Calculated properties

Task: estimate the r²SCAN+rVV10 result for a (001)-oriented Ba1 Ge1 Ru1 surface (P4/nmm) (outermost layer Ba, subsurface Ge).
Answer: vertical relaxation of surface barium (negative towards the centre of the slab) 0.07 Å

Q: What does DFT-r2SCAN give for a (001)-oriented Cu1 Si1 Zr1 surface (Pnma) (outermost layer Cu, subsurface Si)?
A: The vertical relaxation of surface copper (negative towards the centre of the slab) is -0.09 Å.

Q: What does r²SCAN+U give for a (110)-oriented double perovskite Ba2CoWO6 surface (outermost layer 2 O, subsurface Ba2CoWO2)?
A: The vertical relaxation of surface oxygen (negative towards the centre of the slab) is -0.10 Å.

Q: What does DFT-r2SCAN give for a (001)-oriented Ag6 Bi1 F12 surface (P-1) (outermost layer Ag, subsurface F and AgF)?
A: The vertical relaxation of surface silver (negative towards the centre of the slab) is -1.28 Å.

Q: What does DFT-r2SCAN give for a (010)-oriented Sn2 Ta1 surface (Fddd) (outermost layer half a layer of Ta2Sn2, subsurface Sn)?
A: The vertical relaxation of surface tin (negative towards the centre of the slab) is 0.17 Å and the vertical relaxation of surface tantalum (negative towards the centre of the slab) is -0.14 Å.

Task: estimate the DFT-r2SCAN result for a (001)-oriented Ag2 Ge2 Nd1 surface (I4/mmm) (outermost layer half a layer of Ag, subsurface Ge).
Answer: vertical relaxation of surface silver (negative towards the centre of the slab) -0.57 Å

Task: estimate the r²SCAN+rVV10 result for a (110)-oriented ordered CdTe0.5S0.5 surface (I-42d) (outermost layer Cd, subsurface TeS).
Answer: vertical relaxation of surface cadmium (negative towards the centre of the slab) -0.61 Å

Q: What does DFT-r2SCAN give for the (001) surface of AgTi4(PO4)6 (P-1) (ending in Ti (out of TiO2) over 2 O (out of TiO2) and O)?
A: The vertical relaxation of surface titanium (negative towards the centre of the slab) is -1.67 Å.